Crystal & Symmetry & System & experiment & Method & Result \\
\hline
HfTa2C3 & Immm & - & - & r²SCAN+rVV10 & density ρ 13.95 g/cm^3; energy relative to the most stable decomposition products 4 meV per atom; energy of cohesion 8.63 eV atom⁻¹; density of states at the Fermi level 0.26 per eV per atom \\
AuK3Ge4 & Pmmn & - & - & r²SCAN & density ρ 4.14 g/cm^3; energy relative to the most stable decomposition products -53 meV per atom; energy of cohesion 3.00 eV atom⁻¹ \\
AuRhLa2 & P21/m & - & - & r²SCAN & density ρ 9.23 g/cm^3; energy relative to the most stable decomposition products 4 meV per atom; energy of cohesion 5.03 eV atom⁻¹; density of states at the Fermi level 0.70 per eV per atom \\
Ni4YP2 & P42/mnm & - & - & r²SCAN & density ρ 7.19 g/cm^3; energy relative to the most stable decomposition products 9 meV per atom; energy of cohesion 5.07 eV atom⁻¹; density of states at the Fermi level 0.72 per eV per atom \\
Pd5Gd3 & Cmcm & - & - & r²SCAN & density ρ 10.39 g/cm^3; energy relative to the most stable decomposition products -9 meV per atom; energy of cohesion 4.94 eV atom⁻¹; density of states at the Fermi level 0.37 per eV per atom \\
Cu2Sr4O7 & Cmmm & - & - & r²SCAN & density ρ 4.56 g/cm^3; energy relative to the most stable decomposition products 123 meV per atom; energy of cohesion 4.76 eV atom⁻¹ \\
RhLaS3 & Pnma & - & - & r²SCAN+rVV10 & density ρ 5.80 g/cm^3; energy relative to the most stable decomposition products 2 meV per atom; energy of cohesion 5.45 eV atom⁻¹ \\
V3La5O7S6 & Pmmn & - & - & r²SCAN & density ρ 5.45 g/cm^3; energy relative to the most stable decomposition products -17 meV per atom; energy of cohesion 6.19 eV atom⁻¹; density of states at the Fermi level 0.31 per eV per atom \\
Ir8As23N & Pm & no spin & - & r²SCAN & density ρ 9.01 g/cm^3; energy of cohesion 4.38 eV atom⁻¹; density of states at the Fermi level 0.002 per eV per atom \\
CdI2-type zirconium ditelluride & - & - & density = 6.38 g/cm³ & rev-vdW-DF2 & density ρ 6.43 g/cm^3; energy relative to the most stable decomposition products -52 meV per atom; density of states at the Fermi level 0.33 per eV per atom \\
Rh3Pd2 & R-3m & - & - & r²SCAN+rVV10 & density ρ 12.36 g/cm^3; energy relative to the most stable decomposition products 30 meV per atom; energy of cohesion 5.24 eV atom⁻¹; density of states at the Fermi level 1.29 per eV per atom \\
Pt4CeCa3 & Pm & - & - & r²SCAN & density ρ 9.36 g/cm^3; energy relative to the most stable decomposition products -9 meV per atom; energy of cohesion 5.17 eV atom⁻¹; density of states at the Fermi level 0.45 per eV per atom \\
Ga2TeSe2 & Cc & - & - & r²SCAN+rVV10 & density ρ 5.33 g/cm^3; energy relative to the most stable decomposition products 30 meV per atom; energy of cohesion 3.36 eV atom⁻¹ \\
PtC8S4F12 & P21/c & - & - & r²SCAN+D4 & density ρ 2.97 g/cm^3; energy relative to the most stable decomposition products 162 meV per atom \\
Al4RuLu2Ge2 & I4/mmm & - & - & r²SCAN & density ρ 7.03 g/cm^3; energy relative to the most stable decomposition products 4 meV per atom; energy of cohesion 4.81 eV atom⁻¹; density of states at the Fermi level 0.36 per eV per atom \\
Pb2Ni2LaCa & P-3m1 & - & - & r²SCAN & density ρ 8.51 g/cm^3; energy relative to the most stable decomposition products 142 meV per atom; energy of cohesion 3.86 eV atom⁻¹; density of states at the Fermi level 0.57 per eV per atom \\